With GW (G₀W₀@PBE), we obtain for GaAlPAs [P3m1] ((0001) biaxial strain, ε = +1.5%) a computed VBM–CBM gap of 1.52 eV. With r²SCAN+rVV10, we obtain for SnTiS3Te [P3m1] a computed VBM–CBM gap of 0.00 eV. With PBEsol, we obtain for ZrNb2SiC4 [P3m1] a computed VBM–CBM gap of 0.00 eV. Calculations on Ga4Al2AsSb5 [C2] (+0.5% biaxial strain in the (001) plane) with HSE06 yield a computed VBM–CBM gap of 1.07 eV.